Simulation summary

formula; space group; system; theory; surface energy σ [J m-2]
Sn2GeSeTe2; P3m1; (11-20) surface, 4.3 Å film; DFT (r2SCAN); 0.18
orthorhombic PtSi; Pnma; (100) surface, 11.2 Å film; DFT-PBEsol; 1.76